Calculated properties

| formula | space group | system | theory | remark | m<sub>h</sub>* (harmonic average over directions) [m_0] |
|---|---|---|---|---|---|
| Al1 N5 Sc2 Y2 | C2/m | - | mBJ | - | 0.477 |
| Ge1 O8 Sn3 | C2/m | - | PBE+rVV10L | - | 1.492 |
| WMoSe4 | - | sheet, +3% biaxial strain in its plane | WC | doubtful | 0.488 |
| As4 S3 Te3 | R3m | - | r²SCAN+rVV10 | - | 0.246 |
| S6 Sn2 Zr1 | P-3m1 | - | rev-vdW-DF2 | - | 0.846 |
| HfWO5 | C2 | - | DFT (r2SCAN) | doubtful | 3.185 |
| La1 Mg4 Na1 P4 | P2/m | - | DFT (LDA) | - | 0.357 |
| CdPbSeTe | P3m1 | - | revPBE+D3(BJ) | - | 0.379 |
| Pb3Nb2O8 | C2 | - | PBE+U | - | 1.152 |
| O4 Si1 Zr1 | P4/nbm | [100], [001] shear strain component = +4.5% | DFT (r2SCAN) | doubtful | 1.970 |
| Hf1 O4 Zr1 | Pmmn | ε<sub>biax</sub> = -3% in the (001) plane | revTPSS | - | 1.071 |
| Cu3 Nb1 S2 Se2 | Cmm2 | - | DFT (LDA) | - | 0.635 |